Relaxed structures from a DFT study of these cases:
- a Si vacancy with added H near the interface of SiO2 on Si(001) (model 2)
- a Si vacancy near the interface of SiO2 on Si(001) (model 2)

They can include metastable forms and reference structures, such as a clean host or a free molecule. Learned potentials proposed many of the starting structures, and made any amorphous part.

A periodic cell (H6O84Si166, charge +2), relaxed in HSE06:
256
Lattice="12.1738 0 0 0 12.1738 0 0.0833 -0.0539 29.9199" pbc="T T T"
H 12.092 8.153 0.095
Si 9.029 6.936 0.23
Si 7.009 10.738 0.575
Si 4.11 5.258 0.687
O 7.822 7.917 0.712
Si 0.91 0.401 0.867
O 8.583 5.56 0.955
Si 10.041 3.005 1.126
O 3.898 6.802 1.111
Si 11.125 7.742 1.124
H 3.501 1.221 1.188
Si 0.004 4.096 1.247
O 2.022 11.425 1.206
Si 4.889 1.747 1.261
Si 10.888 11.634 1.31
O 2.965 9.095 1.94
Si 7.295 8.836 1.978
Si 6.131 0.043 2.252
Si 1.106 2.334 2.335
Si 8.715 4.585 2.263
Si 4.723 3.755 2.392
Si 9.901 1.146 2.525
Si 12.023 6.061 2.5
Si 3.531 7.648 2.455
Si 10.971 9.64 2.506
Si 2.493 10.557 2.504
Si 6.717 4.258 3.57
Si 5.572 8.002 3.554
Si 7.91 0.651 3.679
Si 2.94 3.002 3.704
Si 1.773 6.671 3.729
Si 9.01 9.181 3.662
Si 4.339 11.489 3.659
Si 11.623 1.81 3.916
Si 10.246 5.45 3.857
Si 0.609 10.214 3.873
Si 6.109 6.115 4.927
Si 3.655 1.16 5.009
Si 7.276 2.462 5.033
Si 2.367 4.832 5.074
Si 9.612 7.34 5.08
Si 4.926 9.709 5.064
Si 8.471 10.984 5.064
Si 10.939 3.65 5.198
Si 1.205 8.419 5.203
Si 0.018 12.1 5.173
Si 4.268 5.467 6.331
Si 5.457 1.806 6.4
Si 7.83 6.692 6.441
Si 3.088 9.084 6.441
Si 1.871 0.559 6.451
Si 9.076 3.027 6.466
Si 0.593 4.268 6.511
Si 11.48 7.871 6.459
Si 6.69 10.345 6.457
Si 10.307 11.534 6.457
Si 4.853 3.65 7.744
Si 9.692 1.194 7.811
Si 1.222 2.399 7.797
Si 8.464 4.867 7.806
Si 12.121 6.08 7.85
Si 3.663 7.253 7.774
Si 7.257 8.509 7.817
Si 10.919 9.704 7.812
Si 2.466 10.913 7.806
Si 6.061 12.156 7.801
Si 11.552 1.787 9.14
Si 3.044 3.024 9.142
Si 1.822 6.693 9.147
Si 0.61 10.306 9.132
Si 7.87 0.592 9.174
Si 6.643 4.252 9.166
Si 10.293 5.452 9.182
Si 5.436 7.892 9.179
Si 9.095 9.095 9.163
Si 4.259 11.529 9.194
Si 3.652 1.198 10.525
Si 7.215 2.412 10.529
Si 10.913 3.604 10.503
Si 2.428 4.857 10.489
Si 6.055 6.086 10.543
Si 9.715 7.292 10.538
Si 1.23 8.511 10.534
Si 8.502 10.928 10.509
Si 12.17 12.122 10.486
Si 4.808 9.684 10.575
Si 1.832 0.511 11.843
Si 9.069 2.968 11.84
Si 0.599 4.221 11.811
Si 6.655 10.375 11.847
Si 4.226 5.462 11.901
Si 7.886 6.717 11.893
Si 11.566 7.91 11.869
Si 10.356 11.513 11.852
Si 5.402 1.858 11.967
Si 2.998 9.06 12.008
Si 1.217 2.361 13.1
Si 6.021 -0.016 13.248
Si 9.675 1.127 13.196
Si 8.436 4.811 13.156
Si 12.16 6.052 13.166
Si 7.292 8.605 13.215
Si 11.016 9.731 13.276
Si 2.426 10.924 13.345
Si 4.76 3.708 13.359
Si 3.586 7.174 13.374
Si 11.562 1.783 14.399
Si 10.316 5.365 14.419
Si 7.853 0.527 14.582
Si 2.854 3.026 14.639
Si 6.692 4.273 14.645
Si 5.488 7.952 14.571
Si 9.135 9.261 14.593
Si 1.686 6.459 14.748
Si 4.255 11.582 14.697
Si 0.609 10.337 14.758
Si 9.502 7.191 15.635
Si 11.227 3.663 15.753
Si 7.484 2.435 15.887
Si 6.566 6.307 15.877
Si 12.162 0.143 15.957
Si 3.682 1.293 15.988
Si 4.886 9.731 16.045
Si 1.409 4.376 16.06
Si 1.303 8.38 16.068
Si 8.546 11.016 16.122
O 8.089 6.768 16.402
Si 11.402 7.646 16.946
Si 9.516 2.64 17.144
Si 10.169 0.281 17.223
Si 5.633 1.928 17.233
Si 1.746 0.997 17.281
Si 3.38 8.5 17.374
Si 6.774 10.004 17.458
Si 5.003 6.719 17.583
O 4.028 5.476 17.951
O 5.405 3.275 18.131
Si 1.523 3.217 18.18
O 5.953 0.776 18.325
H 2.031 0.05 18.38
O 11.117 7.524 18.525
O 9.122 3.382 18.568
O 10.2 9.955 18.797
Si 4.29 4.15 18.857
O 2.909 3.381 19.048
O 3.038 8.689 18.966
Si 6.058 11.528 19.063
O 5.991 6.964 19.163
Si 7.12 8.364 19.212
O 0.341 3.516 19.274
Si 10.618 11.473 19.282
O 8.669 7.919 19.478
Si 10.195 8.493 19.474
O 4.63 11.125 19.695
O 12.158 11.534 19.806
Si 8.979 3.134 20.166
O 4.873 4.736 20.24
O 7.134 11.58 20.266
O 8.086 1.821 20.433
Si 2.936 8.315 20.543
H 6.612 8.931 20.477
O 9.711 11.904 20.549
Si 5.318 6.225 20.641
O 2.433 12.014 20.73
O 10.446 2.849 20.75
Si 12.041 3.025 20.765
O 8.298 4.388 20.933
O 4.04 7.155 20.913
O 1.417 7.892 20.86
O 10.956 8.671 20.858
Si 0.859 0.038 21.013
Si 8.262 0.312 20.987
Si 3.743 11.134 21.048
O 0.567 1.614 21.069
O 3.311 9.614 21.396
O 6.463 6.042 21.747
Si 12.194 8.024 21.69
O 0.209 4.053 21.947
O 11.652 6.542 21.928
Si 7.415 4.77 22.251
O 4.61 11.668 22.275
H 8.126 0.242 22.439
O 0.526 11.508 22.402
O 6.575 3.468 22.713
Si 12.035 5.316 22.891
O 0.221 8.951 22.983
O 8.308 5.232 23.511
Si 12.22 10.471 23.531
O 4.988 1.59 23.675
O 1.164 5.752 23.706
Si 4.632 0.029 23.802
O 10.671 10.81 23.815
O 10.854 5.149 23.953
Si 6.099 2.677 24.063
O 3.179 11.97 24.456
Si 9.441 4.784 24.606
O 5.737 11.446 24.679
O 7.305 1.896 24.812
O 9.507 3.183 24.787
O 0.967 10.634 24.848
O 8.197 10.624 24.811
O 5.586 6.368 24.94
O 5.44 3.769 25.028
O 6.291 8.9 24.961
O 3.208 5.26 25.054
Si 9.701 11.116 25.072
Si 1.621 5.403 25.209
O 9.608 0.553 25.274
Si 6.718 10.396 25.393
Si 8.782 1.928 25.488
Si 4.722 5.116 25.504
Si 2.389 11.047 25.517
O 0.954 3.977 25.628
Si 6.018 7.612 25.88
O 3.269 9.745 25.894
O 9.194 5.517 26.031
O 1.203 6.624 26.188
O 10.31 10.205 26.25
O 2.903 2.488 26.541
O 7.346 7.249 26.721
Si 1.369 2.92 26.794
O 0.439 1.573 26.873
O 4.811 7.913 26.905
O 2.148 11.801 26.918
O 6.655 10.53 27.019
O 8.693 2.218 27.068
O 4.749 5.152 27.114
H 3.599 2.598 27.193
Si 8.263 6.038 27.266
Si 3.697 9.006 27.282
O 11.992 8.509 27.518
Si 1.056 7.431 27.591
Si 11.117 9.887 27.602
Si 0.891 0.244 27.718
O 7.305 4.812 27.743
O 2.397 8.289 27.91
O 12.01 11.211 27.88
O 5.436 2.909 28.108
O 1.167 3.707 28.171
Si 5.776 4.5 28.16
O 5.478 0.281 28.307
O 4.396 10.038 28.328
Si 5.806 10.856 28.391
O 9.271 0.158 28.546
O 9.11 6.592 28.536
Si 8.839 1.715 28.584
O 0.898 6.283 28.738
O 9.995 9.8 28.789
Si 5.838 1.663 29.077
O 1.251 0.737 29.22
Si 1.299 4.804 29.324
O 7.427 1.792 29.357
O 9.836 2.651 29.441
O 5.478 5.12 29.613
Si 9.377 11.093 29.622
O 2.858 4.76 29.808

A periodic cell (H6O84Si166, charge +2), relaxed in HSE06:
256
Lattice="12.1738 0 0 0 12.1738 0 0.0833 -0.0539 29.9199" pbc="T T T"
H 12.073 8.15 0.095
Si 9.009 6.925 0.237
Si 7.009 10.731 0.561
Si 4.081 5.238 0.679
O 7.802 7.908 0.711
Si 0.894 0.401 0.867
O 8.56 5.556 0.973
Si 10.022 3 1.134
O 3.86 6.783 1.099
Si 11.104 7.736 1.12
H 3.489 1.21 1.196
Si 12.156 4.087 1.247
O 2.008 11.422 1.191
Si 4.878 1.735 1.252
Si 10.878 11.632 1.315
O 2.944 9.085 1.924
Si 7.275 8.834 1.969
Si 6.123 0.032 2.236
Si 1.089 2.33 2.334
Si 8.696 4.578 2.274
Si 4.708 3.744 2.384
Si 3.506 7.637 2.438
Si 9.883 1.139 2.524
Si 12.002 6.055 2.493
Si 10.948 9.632 2.501
Si 2.477 10.55 2.484
Si 5.549 7.993 3.535
Si 6.695 4.252 3.569
Si 4.325 11.48 3.635
Si 7.89 0.647 3.67
Si 2.925 2.995 3.694
Si 1.75 6.663 3.719
Si 8.986 9.178 3.655
Si 11.606 1.809 3.91
Si 10.23 5.453 3.858
Si 0.592 10.209 3.853
Si 6.086 6.114 4.917
Si 3.637 1.147 4.987
Si 7.257 2.456 5.026
Si 4.9 9.7 5.042
Si 2.348 4.825 5.061
Si 9.591 7.345 5.076
Si 8.45 10.983 5.051
Si 10.924 3.648 5.189
Si 1.179 8.414 5.184
Si 12.175 12.093 5.151
Si 4.243 5.467 6.317
Si 1.854 0.552 6.428
Si 5.433 1.798 6.381
Si 7.803 6.695 6.432
Si 3.057 9.082 6.413
Si 6.662 10.34 6.432
Si 10.293 11.528 6.433
Si 9.059 3.026 6.451
Si 0.576 4.265 6.5
Si 11.459 7.882 6.452
Si 4.827 3.643 7.722
Si 3.63 7.259 7.749
Si 9.689 1.189 7.78
Si 1.204 2.386 7.775
Si 8.444 4.867 7.787
Si 12.097 6.083 7.827
Si 7.24 8.521 7.803
Si 10.899 9.718 7.809
Si 2.429 10.903 7.782
Si 6.027 12.144 7.776
Si 7.864 0.559 9.113
Si 11.543 1.775 9.126
Si 3.018 3.024 9.12
Si 6.616 4.241 9.14
Si 1.786 6.711 9.124
Si 5.4 7.912 9.139
Si 0.59 10.321 9.14
Si 10.27 5.461 9.16
Si 9.079 9.105 9.157
Si 4.217 11.514 9.163
Si 2.39 4.867 10.448
Si 3.607 1.183 10.492
Si 7.227 2.374 10.454
Si 10.895 3.602 10.456
Si 6.028 6.106 10.477
Si 9.701 7.298 10.523
Si 1.18 8.513 10.53
Si 8.492 10.946 10.5
Si 12.142 12.131 10.518
Si 4.772 9.688 10.561
Si 9.063 2.935 11.777
Si 0.551 4.279 11.777
Si 4.197 5.487 11.825
Si 7.845 6.73 11.828
Si 6.634 10.373 11.807
Si 1.832 0.517 11.884
Si 5.423 1.735 11.866
Si 11.529 7.925 11.895
Si 10.331 11.506 11.889
Si 2.946 9.067 11.986
Si 8.399 4.789 13.009
Si 1.146 2.45 13.098
Si 4.884 3.683 13.14
Si 9.68 1.156 13.204
Si 12.084 6.051 13.191
Si 7.283 8.618 13.158
Si 3.547 7.173 13.339
Si 10.935 9.72 13.333
Si 6.005 12.106 13.271
Si 2.382 10.902 13.381
Si 3.127 2.725 14.253
Si 10.148 5.405 14.361
Si 11.543 1.865 14.47
Si 6.705 4.22 14.512
Si 5.458 7.99 14.463
Si 7.855 0.519 14.578
Si 9.043 9.207 14.649
Si 4.249 11.448 14.745
Si 1.659 6.487 14.768
Si 0.548 10.363 14.793
Si 6.293 6.216 15.673
Si 9.22 7.103 15.675
Si 7.435 2.428 15.84
Si 10.993 3.753 15.77
Si 12.138 0.2 15.985
Si 3.667 1.254 15.957
Si 1.179 8.418 16.074
Si 4.945 9.584 16.147
Si 8.503 11.019 16.134
O 7.76 6.652 16.327
Si 0.695 5.004 16.612
O 10.305 7.203 16.873
Si 4.252 6.213 16.956
Si 10.126 0.293 17.216
Si 5.586 1.975 17.166
Si 9.404 2.632 17.17
Si 1.711 1.167 17.263
Si 11.857 7.085 17.34
Si 3.223 8.354 17.296
Si 6.838 10.007 17.566
O 5.278 3.394 17.891
Si 1.44 3.383 18.198
O 5.907 0.887 18.312
H 2.079 0.27 18.382
Si 4.28 4.472 18.537
O 9.092 3.363 18.609
O 10.654 9.954 18.687
O 2.872 3.773 18.877
O 11.663 7.465 18.905
O 3.044 8.461 18.916
Si 6.004 11.615 19.033
Si 10.686 11.491 19.247
O 0.34 3.456 19.386
Si 7.486 8.468 19.393
O 6.463 7.185 19.481
O 9.062 8.025 19.461
Si 10.597 8.551 19.5
O 4.543 11.232 19.603
O 12.151 11.846 19.843
O 4.968 5.059 19.855
Si 8.987 3.098 20.212
O 6.98 11.678 20.311
O 9.6 11.712 20.425
O 8.119 1.773 20.453
Si 3.023 8.275 20.542
Si 5.535 6.393 20.577
H 7.222 9.262 20.606
O 2.434 -0.017 20.758
O 10.449 2.772 20.788
Si 12.024 3.051 20.886
O 11.226 8.921 20.933
Si 8.245 0.247 20.969
O 8.329 4.346 20.991
O 4.24 7.287 20.96
O 1.566 7.779 21.017
Si 3.712 11.205 20.991
Si 0.874 0.163 21.11
O 3.244 9.691 21.248
O 0.614 1.726 21.359
O 6.407 5.904 21.839
Si 0.161 8.093 21.783
O 0.104 4.187 21.971
O 11.596 6.693 22.028
O 4.595 11.646 22.25
Si 7.405 4.697 22.291
H 8.206 0.147 22.426
O 0.56 11.498 22.425
O 6.615 3.353 22.719
Si 11.977 5.431 22.94
O 0.394 8.968 23.114
O 8.273 5.165 23.571
Si 0.094 10.489 23.582
O 4.997 1.543 23.703
O 1.137 5.807 23.737
Si 4.64 -0.018 23.782
O 10.698 10.781 23.822
O 10.822 5.216 24.02
Si 6.116 2.62 24.081
O 3.201 11.94 24.471
Si 9.428 4.757 24.643
O 5.752 11.385 24.639
O 7.321 1.853 24.849
O 9.543 3.152 24.799
O 8.219 10.592 24.813
O 5.58 6.338 24.942
O 0.947 10.731 24.933
O 5.459 3.737 25.024
O 3.207 5.214 25.024
O 6.315 8.859 24.968
Si 9.722 11.088 25.072
Si 1.626 5.399 25.208
O 9.631 0.524 25.289
Si 6.736 10.36 25.378
Si 8.808 1.9 25.495
Si 4.719 5.078 25.484
O 0.939 3.978 25.619
Si 2.402 11.069 25.561
Si 6.01 7.578 25.883
O 3.241 9.738 25.931
O 9.175 5.466 26.079
O 1.25 6.603 26.226
O 10.322 10.184 26.262
O 2.893 2.518 26.534
O 7.323 7.211 26.749
Si 1.352 2.921 26.782
O 0.436 1.563 26.866
O 4.798 7.893 26.898
O 6.657 10.516 27.006
O 2.199 11.836 26.966
O 8.716 2.207 27.074
O 4.734 5.123 27.098
H 3.577 2.563 27.205
Si 8.241 6.004 27.291
Si 3.695 8.986 27.299
O 12.008 8.496 27.53
Si 1.071 7.418 27.614
Si 11.139 9.876 27.605
Si 0.9 0.248 27.722
O 7.288 4.779 27.779
O 12.038 11.196 27.884
O 2.408 8.272 27.958
O 5.411 2.885 28.108
O 1.125 3.699 28.165
Si 5.75 4.477 28.154
O 5.471 0.26 28.302
O 4.412 10.01 28.343
Si 5.812 10.838 28.376
O 9.28 0.149 28.553
Si 8.837 1.705 28.585
O 9.096 6.57 28.553
O 0.886 6.276 28.767
O 10.017 9.793 28.798
Si 5.829 1.642 29.069
O 1.224 0.759 29.229
O 7.418 1.77 29.349
Si 1.274 4.786 29.322
O 9.819 2.647 29.454
O 5.444 5.103 29.606
Si 9.383 11.082 29.619
O 2.83 4.721 29.814

A periodic cell (H6O84Si166, charge +1, net moment 1 μB), relaxed in HSE06:
256
Lattice="12.1738 0 0 0 12.1738 0 0.0833 -0.0539 29.9199" pbc="T T T"
H 12.06 8.145 0.089
Si 9.004 6.924 0.241
Si 7.005 10.729 0.564
Si 4.074 5.234 0.681
O 7.794 7.907 0.708
Si 0.888 0.401 0.868
O 8.552 5.554 0.97
Si 10.017 3 1.137
O 3.845 6.779 1.097
Si 11.098 7.736 1.123
H 3.482 1.209 1.186
O 2.001 11.42 1.187
Si 4.871 1.734 1.253
Si 12.15 4.089 1.251
Si 10.872 11.631 1.314
O 2.936 9.084 1.919
Si 7.269 8.831 1.971
Si 6.114 0.031 2.238
Si 1.082 2.33 2.335
Si 8.689 4.578 2.275
Si 4.702 3.742 2.386
Si 3.496 7.636 2.438
Si 9.876 1.139 2.524
Si 11.996 6.056 2.496
Si 10.943 9.634 2.501
Si 2.469 10.548 2.483
Si 5.539 7.993 3.534
Si 6.689 4.252 3.571
Si 4.315 11.479 3.636
Si 7.882 0.648 3.67
Si 2.917 2.996 3.696
Si 1.743 6.666 3.722
Si 8.979 9.178 3.654
Si 11.597 1.808 3.91
Si 10.222 5.454 3.859
Si 0.586 10.21 3.853
Si 6.077 6.115 4.918
Si 3.629 1.148 4.989
Si 7.25 2.456 5.027
Si 4.889 9.7 5.041
Si 8.44 10.983 5.05
Si 2.339 4.827 5.062
Si 9.582 7.345 5.078
Si 10.914 3.648 5.189
Si 1.169 8.417 5.187
Si 12.168 12.094 5.152
Si 4.234 5.468 6.319
Si 1.843 0.553 6.429
Si 5.425 1.799 6.383
Si 7.795 6.697 6.432
Si 3.047 9.084 6.416
Si 6.651 10.342 6.43
Si 10.283 11.53 6.431
Si 9.052 3.027 6.454
Si 0.565 4.266 6.5
Si 11.449 7.885 6.454
Si 4.818 3.644 7.724
Si 3.619 7.261 7.75
Si 9.679 1.188 7.783
Si 1.194 2.389 7.775
Si 8.434 4.867 7.789
Si 12.086 6.084 7.828
Si 7.224 8.523 7.799
Si 10.886 9.722 7.809
Si 2.421 10.908 7.784
Si 6.019 12.145 7.777
Si 7.853 0.562 9.117
Si 11.533 1.779 9.127
Si 3.006 3.025 9.121
Si 6.609 4.244 9.139
Si 1.776 6.713 9.125
Si 5.389 7.914 9.14
Si 0.577 10.325 9.137
Si 10.26 5.464 9.161
Si 9.06 9.113 9.151
Si 4.209 11.517 9.166
Si 2.38 4.868 10.449
Si 3.601 1.188 10.496
Si 7.217 2.377 10.456
Si 10.885 3.604 10.461
Si 6.014 6.105 10.477
Si 9.678 7.307 10.514
Si 1.167 8.52 10.526
Si 8.477 10.947 10.505
Si 12.136 12.136 10.519
Si 4.758 9.691 10.561
Si 9.049 2.941 11.778
Si 0.539 4.291 11.777
Si 4.186 5.493 11.824
Si 7.828 6.731 11.827
Si 6.617 10.371 11.814
Si 1.825 0.524 11.89
Si 5.415 1.75 11.869
Si 11.503 7.938 11.875
Si 10.323 11.513 11.888
Si 2.936 9.059 11.986
Si 8.377 4.792 13.015
Si 1.136 2.459 13.1
Si 4.878 3.695 13.15
Si 9.67 1.162 13.205
Si 12.054 6.075 13.173
Si 7.255 8.611 13.166
Si 3.517 7.164 13.342
Si 10.934 9.729 13.329
Si 5.992 12.113 13.271
Si 2.38 10.903 13.38
Si 3.119 2.738 14.258
Si 10.134 5.404 14.345
Si 11.532 1.873 14.469
Si 6.691 4.247 14.53
Si 5.437 7.959 14.477
Si 7.843 0.52 14.578
Si 9.036 9.211 14.631
Si 1.614 6.49 14.719
Si 0.555 10.358 14.8
Si 4.245 11.452 14.752
Si 6.303 6.225 15.743
Si 9.24 7.114 15.659
Si 7.422 2.437 15.833
Si 10.989 3.764 15.771
Si 12.141 0.207 15.979
Si 3.664 1.269 15.962
Si 1.222 8.408 16.068
Si 4.934 9.571 16.144
Si 8.498 11.014 16.128
O 7.797 6.671 16.333
Si 0.711 5.009 16.555
O 10.336 7.235 16.844
Si 4.332 6.185 16.991
Si 10.122 0.298 17.201
Si 5.589 1.978 17.178
Si 9.393 2.639 17.155
Si 1.707 1.19 17.26
Si 11.886 7.084 17.311
Si 3.276 8.288 17.304
Si 6.84 9.974 17.555
O 5.309 3.359 17.972
Si 1.465 3.424 18.173
O 5.92 0.844 18.276
H 2.069 0.293 18.381
O 9.075 3.361 18.602
Si 4.324 4.489 18.563
O 10.672 9.952 18.669
O 2.888 3.806 18.866
O 11.686 7.455 18.884
O 3.028 8.475 18.916
Si 6.011 11.586 19.019
Si 10.689 11.49 19.227
O 0.356 3.501 19.362
O 9.089 8.016 19.449
Si 7.508 8.446 19.387
O 6.511 7.153 19.524
Si 10.623 8.543 19.473
O 4.55 11.22 19.605
O 12.15 11.848 19.837
O 4.986 5.01 19.934
Si 8.992 3.096 20.203
O 6.981 11.676 20.303
O 9.604 11.699 20.41
O 8.134 1.768 20.465
Si 3.036 8.266 20.531
Si 5.551 6.372 20.594
H 7.256 9.261 20.59
O 2.437 -0.032 20.76
O 10.465 2.78 20.759
Si 12.039 3.073 20.85
O 11.251 8.918 20.908
Si 8.252 0.235 20.957
O 8.339 4.34 21
O 4.26 7.287 20.952
O 1.585 7.759 21.028
Si 3.715 11.191 20.987
Si 0.877 0.176 21.094
O 0.637 1.748 21.318
O 3.249 9.68 21.257
Si 0.178 8.097 21.771
O 6.42 5.908 21.877
O 0.102 4.198 21.956
O 11.598 6.709 22.049
Si 7.416 4.694 22.297
O 4.593 11.641 22.25
H 8.216 0.125 22.414
O 0.544 11.544 22.428
O 6.629 3.346 22.727
Si 11.983 5.433 22.936
O 0.41 8.993 23.091
O 8.287 5.153 23.581
Si 0.096 10.507 23.566
O 5.005 1.538 23.707
O 1.147 5.795 23.735
Si 4.643 -0.022 23.778
O 10.698 10.778 23.82
O 10.837 5.208 24.028
Si 6.125 2.615 24.082
O 3.205 11.945 24.476
Si 9.442 4.749 24.649
O 5.751 11.379 24.64
O 9.558 3.144 24.809
O 8.22 10.592 24.814
O 7.328 1.847 24.855
O 5.582 6.334 24.943
O 0.946 10.741 24.924
O 5.465 3.729 25.029
O 3.211 5.204 25.031
O 6.321 8.855 24.969
Si 9.725 11.083 25.071
Si 1.63 5.39 25.207
O 9.637 0.517 25.298
Si 6.737 10.357 25.378
Si 8.815 1.894 25.5
Si 4.725 5.072 25.485
O 0.944 3.97 25.621
Si 2.401 11.069 25.556
Si 6.014 7.573 25.882
O 3.237 9.735 25.924
O 9.185 5.458 26.086
O 1.251 6.596 26.225
O 10.322 10.174 26.258
O 2.892 2.511 26.556
O 7.326 7.203 26.747
Si 1.35 2.917 26.788
O 0.436 1.557 26.864
O 4.8 7.894 26.895
O 6.657 10.513 27.006
O 2.196 11.828 26.966
O 8.716 2.205 27.078
O 4.741 5.122 27.1
H 3.578 2.578 27.224
Si 8.246 5.998 27.293
Si 3.695 8.986 27.293
O 12.009 8.491 27.529
Si 1.072 7.413 27.612
Si 11.137 9.87 27.605
Si 0.899 0.242 27.722
O 7.291 4.776 27.785
O 12.036 11.191 27.881
O 2.409 8.268 27.951
O 5.411 2.885 28.113
O 1.109 3.697 28.167
Si 5.752 4.477 28.16
O 5.473 0.26 28.3
O 4.41 10.011 28.336
Si 5.813 10.837 28.377
O 9.274 0.146 28.553
Si 8.835 1.702 28.589
O 9.096 6.571 28.555
O 0.888 6.274 28.767
O 10.013 9.79 28.795
Si 5.827 1.64 29.073
O 1.22 0.756 29.228
Si 1.269 4.783 29.326
O 7.416 1.77 29.352
O 9.818 2.645 29.454
O 5.441 5.105 29.608
Si 9.38 11.079 29.621
O 2.829 4.712 29.805
